non-crystalline In-Ga oxide of metal composition In:Ga = 1:5, Ga atom (bonded to 4 O; 3.67 Å from the defect) at an O vacancy (charge 0; the missing O was bonded to 1 In and 2 Ga; nearest metals In at 1.4 Å, Ga at 1.5 Å, Ga at 2.5 Å, In at 3.4 Å and Ga at 3.6 Å)
functional: LAK on r2SCAN geometries
remark: such values missed their lab check; a learned potential made the glass
C_Q(⁷¹Ga): -17.3 MHz

amorphous oxide with a metal composition of In:Ga:Zn = 1:3:2, Ga atom (bonded to 4 O; 2.82 Å from the defect) at interstitial H (charge +1; as a hydroxyl; nearest metals Zn at 2.4 Å, In at 2.5 Å, Zn at 2.6 Å, Ga at 2.8 Å and Zn at 3.5 Å)
functional: LAK on r2SCAN geometries
remark: such values missed their lab check; a learned potential made the glass
C_Q(⁷¹Ga): 14.8 MHz

amorphous Ga-Zn oxide (Ga:Zn = 1:1), Ga atom (bonded to 4 O; 3.50 Å from the defect) at an O vacancy holding one H (charge -1; as H on metal; the missing O was bonded to 2 Ga and 1 Zn; nearest metals Ga at 1.7 Å, Ga at 2.0 Å, Zn at 2.2 Å, Ga at 3.6 Å and Ga at 3.6 Å)
functional: r²SCAN
remark: such values missed their lab check; a learned potential made the glass; metals trap two of the electrons
C_Q(⁷¹Ga): -15.8 MHz
electric field gradient asymmetry parameter: 0.59

non-crystalline Ga-Zn oxide of metal composition Ga:Zn = 5:1, Ga atom (bonded to 4 O at 1.80 to 1.89 Å) (the 2nd highest in coupling of 3 such), no defects, quench #5
functional: HSE06 on r2SCAN geometries
remark: such values missed their lab check; a learned potential made the glass; the sign means little, as η is near 1
C_Q(⁷¹Ga): -18.1 MHz

amorphous In-Ga-Zn oxide (In:Ga:Zn = 2:1:2), Ga atom (with a share of the trapped electrons; neighbours O at 1.94, 1.96 and 1.97 Å; nearest metal Zn at 2.61 Å; 1.34 Å from the defect) at an O vacancy (charge 0; the missing O was bonded to 2 Ga and 1 Zn; nearest metals Ga at 1.3 Å, Zn at 1.9 Å, Ga at 2.7 Å, Zn at 2.8 Å and In at 3.4 Å)
functional: r²SCAN
remark: such values missed their lab check; a learned potential made the glass; includes a lasting rearrangement of the glass
C_Q(⁷¹Ga): -22.6 MHz
electric field gradient asymmetry parameter: 0.13

non-crystalline In-Ga oxide of metal composition In:Ga = 1:2, Ga atom (neighbours O at 1.80, 1.81, 1.83 and 1.93 Å; nearest metal Ga at 2.82 Å; 2.68 Å from the defect) at an O vacancy (charge +2; the missing O was bonded to 2 Ga; nearest metals Ga at 1.9 Å, Ga at 2.7 Å, Ga at 2.8 Å, In at 2.8 Å and Ga at 3.1 Å)
functional: r²SCAN
remark: such values missed their lab check; a learned potential made the glass
C_Q(⁷¹Ga): 24.5 MHz
electric field gradient asymmetry parameter: 0.26

amorphous oxide with a metal composition of In:Ga:Zn = 1:4:1, Ga atom (bonded to 5 O; 3.48 Å from the defect) at an O vacancy (charge 0; the missing O was bonded to 1 In, 2 Ga and 1 Zn; nearest metals Ga at 1.5 Å, Zn at 1.7 Å, Ga at 2.3 Å, In at 2.3 Å and Ga at 3.5 Å)
functional: r²SCAN
remark: such values missed their lab check; a learned potential made the glass
C_Q(⁷¹Ga): 24.3 MHz
electric field gradient asymmetry parameter: 0.26

amorphous form of Ga2O3, Ga atom (bonded to 5 O; 3.70 Å from the defect) at an O vacancy holding two H (charge +2; as one H on metal and a hydroxyl; the missing O was bonded to 3 Ga; nearest metals Ga at 1.8 Å, Ga at 1.9 Å, Ga at 2.3 Å, Ga at 3.0 Å and Ga at 3.7 Å)
functional: LAK on r2SCAN geometries
remark: such values missed their lab check; a learned potential made the glass; the sign means little, as η is near 1
C_Q(⁷¹Ga): 16.8 MHz

amorphous oxide with a metal composition of In:Ga:Zn = 1:2:1, Ga atom (bonded to 4 O; 2.88 Å from the defect) at interstitial H (charge -1; as H on metal; nearest metals Ga at 1.6 Å, Ga at 2.7 Å, Ga at 2.9 Å, Zn at 3.2 Å and Zn at 3.4 Å)
functional: HSE06 on r2SCAN geometries
remark: such values missed their lab check; a learned potential made the glass; usually not the lowest form at this charge
C_Q(⁷¹Ga): 19.3 MHz

amorphous oxide with a metal composition of In:Ga:Zn = 2:1:1, Ga atom (neighbours O at 1.82, 1.88, 1.91 and 1.94 Å; nearest metal Zn at 2.89 Å; 2.55 Å from the defect) at interstitial H (charge +1; as a hydroxyl; nearest metals In at 2.5 Å, In at 2.5 Å, Ga at 2.5 Å, Ga at 2.5 Å and In at 2.9 Å)
functional: r²SCAN
remark: such values missed their lab check; a learned potential made the glass
C_Q(⁷¹Ga): -22.0 MHz
electric field gradient asymmetry parameter: 0.28

non-crystalline Ga-Zn oxide of metal composition Ga:Zn = 1:2, Ga atom (bonded to 4 O; 2.63 Å from the defect) at an O vacancy holding two H (charge +2; as one H on metal and a hydroxyl; the missing O was bonded to 4 Zn; nearest metals Zn at 1.8 Å, Zn at 1.9 Å, Zn at 2.1 Å, Zn at 2.4 Å and Zn at 3.4 Å)
functional: LAK on r2SCAN geometries
remark: such values missed their lab check; a learned potential made the glass
C_Q(⁷¹Ga): 13.1 MHz

amorphous oxide with a metal composition of In:Ga:Zn = 2:3:1, Ga atom (bonded to 4 O; 3.59 Å from the defect) at interstitial H (charge +1; as a hydroxyl; nearest metals Ga at 2.6 Å, In at 2.7 Å, In at 2.7 Å, Zn at 3.2 Å and Ga at 3.2 Å)
functional: HSE06 on r2SCAN geometries
remark: such values missed their lab check; a learned potential made the glass; includes a lasting rearrangement of the glass
C_Q(⁷¹Ga): 11.9 MHz

amorphous Ga-Zn oxide (Ga:Zn = 2:1), Ga atom (with a share of the trapped electrons; neighbours O at 1.85, 1.92 and 2.05 Å; nearest metal Zn at 2.43 Å; 1.71 Å from the defect) at an O vacancy (charge 0; the missing O was bonded to 2 Ga and 1 Zn; nearest metals Ga at 1.7 Å, Zn at 1.7 Å, Ga at 2.4 Å, Ga at 3.2 Å and Ga at 3.5 Å)
functional: r²SCAN
remark: such values missed their lab check; a learned potential made the glass
C_Q(⁷¹Ga): 29.8 MHz
electric field gradient asymmetry parameter: 0.72

amorphous oxide with a metal composition of In:Ga:Zn = 2:1:3, Ga atom (bonded to 5 O; 3.78 Å from the defect) at interstitial H (charge +1; as a hydroxyl; nearest metals Ga at 2.4 Å, Zn at 2.6 Å, Zn at 2.7 Å, In at 2.7 Å and Ga at 3.0 Å)
functional: r²SCAN
remark: such values missed their lab check; a learned potential made the glass
C_Q(⁷¹Ga): 9.2 MHz
electric field gradient asymmetry parameter: 0.72

non-crystalline In-Ga oxide of metal composition In:Ga = 1:1, Ga atom (bonded to 6 O; 4.00 Å from the defect) at an O vacancy (charge +2; the missing O was bonded to 1 In and 2 Ga; nearest metals In at 2.2 Å, Ga at 2.4 Å, Ga at 2.8 Å, In at 2.9 Å and In at 3.4 Å)
functional: LAK on r2SCAN geometries
remark: such values missed their lab check; a learned potential made the glass; includes a lasting rearrangement of the glass
C_Q(⁷¹Ga): 17.4 MHz